Q: What does hybrid DFT (HSE06) give for tantalum at the titanium position (Ta(Ti)) in ordered Hf0.6Ti0.4C in C2/m (on 1 of 6 sublattice sites) (remark: doubtful: it includes the strain energy of another functional's geometry)?
A: The substitution energy is -0.29 eV.

Q: What does DFT (PBEsol) give for zirconium at the hafnium position (Zr(Hf)) (next to 6 N) in VHf2CN2 in P3m1 (on 1 of 8 sublattice sites) (remark: doubtful: the cells may differ in a second way, such as a distortion that only some of them made, so their differences needn't come from the stated change)?
A: The substitution energy is -0.03 eV.

Q: What does DFT (r2SCAN) give for scandium at the calcium position (Sc(Ca)) (9-fold site) in calcium magnesium copper arsenide Ca3Mg2Cu2As4 in P-3m1 (on 1 of 9 sublattice sites)?
A: The substitution energy is 1.21 eV.

Task: estimate the PBEsol+D3(BJ) result for Ge substituting for B (next to 2 P and 2 Sb) in B4P2AsSb in Pmm2 (1 in 16) (remark: doubtful: it includes the strain energy of another functional's geometry).
Answer: substitution energy 2.23 eV

Task: estimate the DFT (r2SCAN) result for Al substituting for Ga in Ga4GeSb2Te in I-42m (1 in 16).
Answer: substitution energy -0.05 eV

Task: estimate the hybrid DFT (HSE06) result for Ta substituting for Ti (site 1 of 7) in Ti13Nb3 in Amm2 (1 in 26).
Answer: substitution energy 0.07 eV

Task: estimate the hybrid DFT (HSE06) result for Cu substituting for Rh (8-fold site) in Sc3Rh4Ga in R-3m (1 in 16).
Answer: substitution energy 2.34 eV

Q: What does DFT (PBEsol) give for iron at the palladium position (Fe(Pd)) (site 2 of 2) in Pd2Al intermetallic in Pnma (on 1 of 16 sublattice sites)?
A: The substitution energy is 1.62 eV.

Task: estimate the MACE-MPA-0 (machine-learned potential) result for silver at the palladium position (Ag(Pd)) (13-fold site) in palladium tin telluride Pd6Sn2Te in P-62m (on 1 of 18 sublattice sites).
Answer: substitution energy 0.74 eV

Task: estimate the hybrid DFT (HSE06) result for boron at the carbon position (B(C)) (site 2 of 3) in Zr8C5N3 in R-3m (on 1 of 10 sublattice sites).
Answer: substitution energy 0.97 eV

Task: estimate the DFT (r2SCAN) result for iridium at the platinum position (Ir(Pt)) in Cu3Au-type Ni3Pt (on 1 of 8 sublattice sites) (remark: doubtful: the cells may be in different spin or electronic states, so their differences needn't come from the stated change).
Answer: substitution energy 0.42 eV

Q: What does r2SCAN+SOC give for gallium at the silicon position (Ga(Si)) in Pd2Si (palladium silicide) in Fm-3m (on 1 of 8 sublattice sites)?
A: The substitution energy is 0.06 eV.

Task: estimate the hybrid DFT (HSE06) result for sodium at the strontium position (Na(Sr)) in perovskite strontium stannate in Pnma (on 1 of 8 sublattice sites).
Answer: substitution energy 5.91 eV

Task: estimate the SevenNet-0 (machine-learned potential) result for Zn substituting for Ag (site 4 of 7) in Pd3Ag13 in Amm2 (1 in 26).
Answer: substitution energy -0.25 eV

Q: What does PET-OMat-S (machine-learned potential) give for silver at the rhodium position (Ag(Rh)) in Ir5Rh intermetallic in Amm2 (on 1 of 6 sublattice sites)?
A: The substitution energy is 1.32 eV.

Task: estimate the DFT (LDA) result for Ge substituting for Ga in AgZn2GaSe4 in Pm (1 in 4) (remark: doubtful: it includes the strain energy of another functional's geometry).
Answer: substitution energy 1.43 eV

Task: estimate the DFT (r2SCAN) result for aluminum at the arsenic position (Al(As)) in a sheet of SnAs (tin arsenide) (on 1 of 18 sublattice sites).
Answer: substitution energy 1.55 eV

Task: estimate the r2SCAN+D3(BJ)-ATM result for sulfur at the arsenic position (S(As)) in potassium lithium arsenide KLi2As in R-3m (on 1 of 16 sublattice sites) (remark: doubtful).
Answer: substitution energy -0.57 eV

Task: estimate the hybrid DFT (HSE06) result for cadmium at the tantalum position (Cd(Ta)) (site 2 of 2) in 6R-tantalum disulfide (on 1 of 8 sublattice sites) (remark: doubtful: it includes the strain energy of another functional's geometry).
Answer: substitution energy 4.18 eV

Task: estimate the DFT (r2SCAN) result for magnesium at the zirconium position (Mg(Zr)) in c-zirconium(IV) nitride (on 1 of 12 sublattice sites) (remark: doubtful).
Answer: substitution energy 4.66 eV

Task: estimate the hybrid DFT (HSE06) result for iridium at the titanium position (Ir(Ti)) (3-fold site) in titanium carbide Ti8C5 in R-3m (on 1 of 16 sublattice sites) (remark: doubtful: it includes the strain energy of another functional's geometry).
Answer: substitution energy 0.94 eV

Q: What does DFT (PBEsol) give for Fe substituting for Zn in ilmenite-type ZnSnO3 in R-3 (1 in 8) (remark: doubtful)?
A: The substitution energy is 1.35 eV.

Q: What does DFT (PBEsol) give for palladium at the silver position (Pd(Ag)) in Au5AgGa2 intermetallic in I4/mcm (on 1 of 4 sublattice sites)?
A: The substitution energy is -0.24 eV.

Q: What does DFT (PBEsol) give for lanthanum at the yttrium position (La(Y)) in barium calcium yttrium telluride Ba2CaYTe4 in P2/m (on 1 of 4 sublattice sites)?
A: The substitution energy is -0.32 eV.

Q: What does vdW-DF-C09 give for Bi substituting for Mo (3-fold site) in MoReS3Te in Pm (1 in 4) (remark: doubtful: it includes the strain energy of another functional's geometry)?
A: The substitution energy is 4.04 eV.

Q: What does DFT (PBEsol) give for iron at the chromium position (Fe(Cr)) (site 2 of 2) in magnesium chromium sulfide MgCr4S8 in R-3m (on 1 of 8 sublattice sites)?
A: The substitution energy is 0.82 eV.

Q: What does DFT (r2SCAN) give for nickel at the tantalum position (Ni(Ta)) in Ta2Co intermetallic in I4/mcm (on 1 of 16 sublattice sites)?
A: The substitution energy is 0.68 eV.

Task: estimate the PET-MAD-S 1.6 (machine-learned potential) result for selenium at the arsenic position (Se(As)) (site 1 of 2) in ordered GaAs0.75Sb0.25 in Pmm2 (on 1 of 12 sublattice sites).
Answer: substitution energy -0.03 eV

Task: estimate the MACE-MPA-0 (machine-learned potential) result for lanthanum at the europium position (La(Eu)) in europium magnesium antimonide EuMg2Sb2 in P-3m1 (on 1 of 6 sublattice sites).
Answer: substitution energy 0.01 eV

Task: estimate the DFT (LDA) result for sodium at the lithium position (Na(Li)) in LiO (lithium peroxide) in P4_2/mnm (on 1 of 16 sublattice sites) (remark: doubtful: it includes the strain energy of another functional's geometry).
Answer: substitution energy 1.16 eV

Q: What does DFT (r2SCAN) give for antimony at the zinc position (Sb(Zn)) in ordered Zn0.5Cd0.5Te in R3m (on 1 of 7 sublattice sites)?
A: The substitution energy is 2.46 eV.

Task: estimate the BEEF-vdW result for molybdenum at the manganese position (Mo(Mn)) in manganese nickel silicide Mn2Ni5Si in Pbam (on 1 of 8 sublattice sites) (remark: doubtful: it includes the strain energy of another functional's geometry).
Answer: substitution energy 1.25 eV